First-principles data

rev-vdW-DF2//r2SCAN+rVV10 run on I/Si(100)-(2×1) with I-Si-Si-I dimers, etch step (*Si)2(*SiI)SiI + HF(g) → (*Si)2(*SiI)SiF + HI(g) (HF replacing I), computational cell spanning 1.18 nm² in the surface plane (remark: not checked against measurements; includes the strain of a crowded layer) finished: reactant adsorption energy (negative if bound) = -0.20 eV, ΔE_rxn with reactants and products at infinite separation = -0.21 eV, relative energy of the adsorbed product state (separated reactants = 0) = -0.52 eV, desorption energy of the gas-phase product = 0.30 eV
BEEF-vdW on rev-vdW-DF2 geometries run on unmodified tungsten (110), ordered monolayer of the carboxylic acid C12H24O2 (R-COOH → RCOO* + ½ H2, R = undecyl), grafting density 4.04 molecules/nm², 2 per simulation cell (remark: not checked against measurements; a carboxylate has bent over, and binds through its carbon too) finished: monolayer formation energy per molecule from the uncoated substrate and the vapor (negative values favorable) = -2.36 eV
DFT (PBEsol) run on Si2N2O (space group Cmc21), Co migration by the interstitial mechanism, path: the lowest for long-range travel along one line, charge 0 (remark: not checked against measurements) finished: migration barrier = 0.90 eV
RPBE on r2SCAN geometries run on IrSi (space group Pnma), interstitial Rh diffusion, lattice parameters b < a < c (remark: not checked against measurements) finished: activation energy for migration in the [010] direction = 1.58 eV, migration barrier in all three dimensions = 2.34 eV, transition-state solution energy of Rh, highest saddle, vs. elemental bulk Rh = 3.16 eV, relative energy of the true interstitial configuration, referenced to the most stable configuration with the atom on a host site = 0.08 eV, direct interstitial hopping barrier (no intermediate substitutional configuration) = 1.99 eV